[r2SCAN+rVV10] α-cristobalite SiO2(101) surface with a single-silanol density of 4.9 nm⁻², reaction O-Mn(C5H5)* + H2O + H2O → O-Mn(OH)* + CpH + H2O (co-reactant's ligand exchange; following O-H* + MnCp2 → O-Mn(C5H5)* + CpH; the grafted Mn is bonded to one O and one OH of the surface), A = 1.63 nm² per surface cell (remark: the reference surface isn't in its lowest form; the reference surface relaxed to a lower form): zero-point correction to the activation barrier (from the adsorbed state) = -0.16 eV, zero-point correction to the transition-state energy (relative to the separated reactants) = 0.03 eV, zero-point correction to the co-adsorption energy of both molecules before reaction = 0.19 eV